Calculated properties

DFT-HSE06 gives a neutral Nb vacancy (5-fold site) in a sheet of Nb2O5 (28-site supercell) (remark: doubtful) a CBM depth below vacuum of 8.93 eV.

DFT-HSE06 gives a sheet of Janus SnSSe in P3m1 (1 layer) (remark: doubtful) a CBM depth below vacuum of 5.19 eV.

DFT-PBE predicts that a sheet of 1T-PtSe2 in P-3m1, trigonal (thickness 1 layer) has a CBM depth below vacuum of 4.16 eV.

rev-vdW-DF2 gives a sheet of MnGeCl6 in R3, rhombohedral (thickness 1 layer) a CBM depth below vacuum of 5.62 eV.